DFT results

## reduced-density amorphous InGaZnO₄ (ρ = 5.53 g cm⁻³), O atom (bonded to 1 In, 1 Ga and 1 Zn; 3.79 Å from the defect) at an O vacancy (charge 0; the missing O was bonded to 1 In, 1 Ga and 1 Zn; nearest metals Zn at 2.2 Å, In at 2.2 Å, Ga at 2.6 Å, Zn at 3.2 Å and Zn at 3.3 Å)
r²SCAN results
remark: such values missed their lab check; a learned potential made the glass; it may ionize in a larger cell; the sign means little, as η is near 1
¹⁷O quadrupole coupling constant (C_Q): -4.71 MHz
EFG asymmetry parameter η: 0.98